Simulation summary

Within DFT (r2SCAN), the Cu-Zn-Al compound Cu5ZnAl2 (space group #123) is found to have a mean Cu Bader volume of 14.3 Å^3, a mean Zn Bader volume of 12.3 Å^3 and a mean Al Bader volume of 7.6 Å^3.
Within DFT (r2SCAN), barium palladium gallium germanide (Ba2Pd6GaGe) (space group #12) is found to have a mean Ba Bader volume of 26.3 Å^3, a mean Pd Bader volume of 22.0 Å^3, a mean Ga Bader volume of 16.2 Å^3 and a mean Ge Bader volume of 17.6 Å^3.
Within DFT (r2SCAN), sodium beryllium selenide (Na2BeSe2) (space group #72) is found to have a mean Na Bader volume of 9.8 Å^3, a mean Be Bader volume of 2.4 Å^3 and a mean Se Bader volume of 41.7 Å^3.
Within DFT (r2SCAN), the Y-Pt-Ag compound Y6PtAg5 (space group #65) is found to have a mean Y Bader volume of 16.7 Å^3, a mean Pt Bader volume of 33.3 Å^3 and a mean Ag Bader volume of 29.2 Å^3.
NiGa3 (space group Cmcm) was studied in DFT (r2SCAN), where its mean Ni Bader volume equals 13.8 Å^3 and its mean Ga Bader volume equals 15.0 Å^3.
lithium cobalt germanide (LiCo6Ge6) (space group #191) was studied in DFT (r2SCAN), where its mean Li Bader volume equals 3.4 Å^3, its mean Co Bader volume equals 11.5 Å^3 and its mean Ge Bader volume equals 15.2 Å^3.
Ga2AlSb3 (space group I-4m2) was studied in r2SCAN+rVV10, where its mean Ga Bader volume equals 20.6 Å^3, its mean Al Bader volume equals 10.1 Å^3 and its mean Sb Bader volume equals 40.3 Å^3.
the W-Fe compound W2Fe (space group #140) was studied in DFT (r2SCAN), where its mean W Bader volume equals 15.4 Å^3 and its mean Fe Bader volume equals 11.4 Å^3.
Within r2SCAN+U+rVV10, copper(II) nitrate (Cu(NO3)2) (space group #2) is found to have a mean Cu Bader volume of 9.2 Å^3, a mean N Bader volume of 5.3 Å^3 and a mean O Bader volume of 12.4 Å^3.
Within DFT (r2SCAN), Ba2Zn(P3O9)2(O2)5 (space group #15) is found to have a mean Ba Bader volume of 25.0 Å^3, a mean Zn Bader volume of 12.2 Å^3, a mean P Bader volume of 3.0 Å^3 and a mean O Bader volume of 16.9 Å^3.
Within DFT (r2SCAN), Be2Cm2GeO7 (space group #113) is found to have a mean Be Bader volume of 1.4 Å^3, an average Bader volume of Cm of 16.8 Å^3, a mean Ge Bader volume of 7.3 Å^3 and a mean O Bader volume of 13.6 Å^3.
Within DFT (r2SCAN), vanadium nickel arsenide (V2Ni9As) (space group #123) is found to have a mean V Bader volume of 9.1 Å^3, a mean Ni Bader volume of 11.1 Å^3 and a mean As Bader volume of 14.6 Å^3.
magnesium niobium rhodium boride (Mg2NbRh5B2) (space group #127) was studied in DFT (r2SCAN), where its mean Mg Bader volume equals 5.4 Å^3, its mean Nb Bader volume equals 12.8 Å^3, its mean Rh Bader volume equals 18.9 Å^3 and its mean B Bader volume equals 7.7 Å^3.
Within DFT (r2SCAN), Sc12Co5Ga (space group Immm) is found to have a mean Sc Bader volume of 14.3 Å^3, a mean Co Bader volume of 27.0 Å^3 and a mean Ga Bader volume of 36.7 Å^3.
Within DFT (r2SCAN), the Cr-Ni-Ru compound Cr2NiRu (space group #123) is found to have a mean Cr Bader volume of 10.3 Å^3, a mean Ni Bader volume of 12.5 Å^3 and a mean Ru Bader volume of 16.4 Å^3.
Within r2SCAN+rVV10, C12H44N4O16P4 (space group #2) is found to have a mean C Bader volume of 8.6 Å^3, a mean H Bader volume of 4.7 Å^3, a mean P Bader volume of 2.9 Å^3, a mean O Bader volume of 17.5 Å^3 and a mean N Bader volume of 8.8 Å^3.
Within DFT (r2SCAN), strontium palladium oxide (SrPdO3) (space group #20) is found to have a mean Sr Bader volume of 16.3 Å^3, a mean Pd Bader volume of 10.9 Å^3 and a mean O Bader volume of 12.6 Å^3.
Within DFT (r2SCAN), lithium magnesium neptunium sulfide (Li2Mg3NpS6) (space group #12) is found to have a mean Li Bader volume of 3.8 Å^3, a mean Mg Bader volume of 5.7 Å^3, a mean Np Bader volume of 18.4 Å^3 and a mean S Bader volume of 30.0 Å^3.
Within r2SCAN+rVV10, silver lead palladium bromide (Ag2PbPdBr8) (space group #10) is found to have a mean Ag Bader volume of 18.9 Å^3, a mean Pb Bader volume of 25.0 Å^3, a mean Pd Bader volume of 15.2 Å^3 and a mean Br Bader volume of 32.8 Å^3.
Rb3RuH7 (space group Fmm2) was studied in DFT (r2SCAN), where its mean Rb Bader volume equals 27.7 Å^3, its mean Ru Bader volume equals 17.5 Å^3 and its mean H Bader volume equals 9.9 Å^3.
Within DFT (r2SCAN), Bi2ZnSnO6 (space group P21/c) is found to have a mean Bi Bader volume of 16.9 Å^3, a mean Zn Bader volume of 8.9 Å^3, a mean Sn Bader volume of 9.8 Å^3 and a mean O Bader volume of 12.7 Å^3.
the Ni-Rh-Ir compound NiRh4Ir5 (space group #123) was studied in DFT (r2SCAN), where its mean Ni Bader volume equals 9.5 Å^3, its mean Rh Bader volume equals 12.9 Å^3 and its mean Ir Bader volume equals 15.0 Å^3.
the Pd-Cu-Al compound Pd2Cu5Al (space group #55) was studied in DFT (r2SCAN), where its mean Pd Bader volume equals 17.4 Å^3, its mean Cu Bader volume equals 11.9 Å^3 and its mean Al Bader volume equals 6.5 Å^3.
Within DFT (r2SCAN), sodium lithium copper oxide (Na2LiCuO2) (space group #136) is found to have a mean Na Bader volume of 8.6 Å^3, a mean Li Bader volume of 3.8 Å^3, a mean Cu Bader volume of 22.2 Å^3 and a mean O Bader volume of 18.9 Å^3.
Within r2SCAN+rVV10, C3H3IO2 (space group #64) is found to have a mean C Bader volume of 9.5 Å^3, a mean H Bader volume of 4.1 Å^3, a mean O Bader volume of 17.2 Å^3 and a mean I Bader volume of 42.3 Å^3.
Within DFT (r2SCAN), MgTi2MnIr2Ga2 (space group #115) is found to have a mean Mg Bader volume of 5.2 Å^3, a mean Ti Bader volume of 10.2 Å^3, a mean Mn Bader volume of 12.1 Å^3, a mean Ir Bader volume of 25.2 Å^3 and a mean Ga Bader volume of 14.8 Å^3.
Within DFT (r2SCAN), the Sc-Co-Cu compound Sc6Co5Cu (space group #71) is found to have a mean Sc Bader volume of 10.9 Å^3, a mean Co Bader volume of 20.7 Å^3 and a mean Cu Bader volume of 21.2 Å^3.
the V-Ru-Zn compound V5Ru6Zn (space group #71) was studied in DFT (r2SCAN), where its mean V Bader volume equals 9.2 Å^3, its mean Ru Bader volume equals 17.2 Å^3 and its mean Zn Bader volume equals 10.7 Å^3.
Sc3Hf2Cu3 (space group Immm) was studied in DFT (r2SCAN), where its mean Sc Bader volume equals 12.0 Å^3, its mean Hf Bader volume equals 22.3 Å^3 and its mean Cu Bader volume equals 22.3 Å^3.
Within DFT (r2SCAN), Nb2V5W2 (space group P-1) is found to have a mean Nb Bader volume of 16.9 Å^3, a mean V Bader volume of 12.6 Å^3 and a mean W Bader volume of 19.2 Å^3.
Within DFT (r2SCAN), Mo2Ru5GaB2 (space group P4/mbm) is found to have a mean Mo Bader volume of 13.4 Å^3, a mean Ru Bader volume of 14.6 Å^3, a mean Ga Bader volume of 10.8 Å^3 and a mean B Bader volume of 6.6 Å^3.
thallium cobalt iron chloride (TlCoFe2Cl8) (space group #2) was studied in r2SCAN+U+rVV10, where its mean Tl Bader volume equals 32.5 Å^3, its mean Co Bader volume equals 10.4 Å^3, its mean Fe Bader volume equals 12.1 Å^3 and its mean Cl Bader volume equals 29.3 Å^3.